Simulation summary

otherwise H-terminated Si(001)-(2×1), reaction SiH2Cl2(g) → SiH2Cl* + Cl* (dissociative adsorption; SiH2Cl goes to the As atom and Cl to the Si atom) at the two atoms of one dimer (bare Si and bare As), cell cross-section 2.36 nm² parallel to the surface by HSE06-D3(BJ)//r2SCAN+rVV10 with a ωB97M-V cluster correction (remark: not checked against measurements) → energy of adsorption before reaction, with negative values for bound states -0.43 eV
Ru(0001), with a quarter layer of O in hcp hollows (2×2), etch step *Ru + *OH + HF(g) → *Ru-F + H2O(g) (HF turning OH into H2O; once the site has reacted with 1 HF), simulation cell with a 1.01 nm² cross-section parallel to the surface by RPBE//r2SCAN+rVV10 (remark: not checked against measurements) → energy of adsorption before the reaction step (negative if bound) 0.31 eV, ΔEr from isolated reactants to desorbed products 0.09 eV, ΔE (separated reactants → separated products, best site) 0.09 eV, reaction energy from the separated reactants to the adsorbed products, before desorption -0.66 eV
Cl-covered Si(110), reaction SiH4(g) + Cl* → SiH3* + HCl(g) (exchange with a surface group; the two bonds swap partners) at a surface Si atom, 1.25 nm² cell by rev-vdW-DF2//r2SCAN+rVV10 (remark: not checked against measurements; includes the strain of a crowded layer) → energy of adsorption before reaction, with negative values for bound states -0.16 eV, reaction energy after desorption of the gaseous product, relative to the separated reactants 0.59 eV, reaction energy from separated reactants to adsorbed products, before desorption 0.41 eV, desorption energy of the gaseous product 0.18 eV
bare AlN(11-20) surface, reaction NH3(g) → NH2* + H* (dissociative adsorption; NH2 goes to the Al atom and H to the N atom) at two bonded surface atoms (bare Al and bare N), cell cross-section 1.07 nm² parallel to the surface by r2SCAN+rVV10 (remark: not checked against measurements) → energy of adsorption before reaction, with negative values for bound states -1.99 eV, energy of reaction, from isolated reactants to product -1.61 eV
hydroxylated α-cristobalite SiO2(101) with 4.9 single silanols per nm², reaction O-Hf(MeCp)2(OMe)* + H2O → O-Hf(MeCp)(OH)(OMe)* + MeCpH (co-reactant's ligand exchange; following O-H* + Hf(MeCp)2Me(OMe) → O-Hf(MeCp)2(OMe)* + CH4; the grafted Hf is bonded to one O of the surface), cell cross-section 1.63 nm² parallel to the surface by HSE06-D3(BJ)//r2SCAN+rVV10 (remark: not checked against measurements) → energy of adsorption before reaction, with negative values for bound states -0.75 eV, reaction energy after desorption of the gaseous product, relative to the separated reactants 0.36 eV, ΔE_rxn from the separated reactants to the separated products, at the most favourable site found -0.08 eV, reaction energy from separated reactants to adsorbed products, before desorption -0.36 eV, desorption energy of the gaseous product 0.72 eV
Ge(100)-(2×1), with one H on each dimer atom, etch step (*Ge)GeF3 + H2O(g) → *GeH + GeF3(OH)(g) (H2O breaking the last Ge-Ge back bond; once the site has reacted with 2 HF), 1.28 nm² cell by HSE06-D3(BJ)//r2SCAN+rVV10 (remark: not checked against measurements) → energy change on adsorption of the intact reactant (negative if bound) -0.30 eV
bare Al2O3(0001) (α phase), reaction CCTBA → CO* + C11H10Co2O5* (dissociative adsorption), cell cross-section 1.37 nm² parallel to the surface by rev-vdW-DF2//r2SCAN+rVV10 (remark: not checked against measurements; a more strongly bound state lies off this path) → energy of adsorption before reaction, with negative values for bound states -1.24 eV
H-covered Si(001)-2×1, with one C atom just under the site, reaction Ge2H6(g) + H* → GeH3* + GeH4(g) (exchange with a surface group; the molecule's Ge atom gives one of its own H atoms to the leaving group, and takes the surface's) at a surface Si atom, 2.36 nm² cell by HSE06-D3(BJ)//r2SCAN+rVV10 (remark: not checked against measurements) → energy of adsorption before reaction, with negative values for bound states -0.52 eV, reaction energy after desorption of the gaseous product, relative to the separated reactants -0.22 eV, reaction energy from separated reactants to adsorbed products, before desorption -0.46 eV, desorption energy of the gaseous product 0.24 eV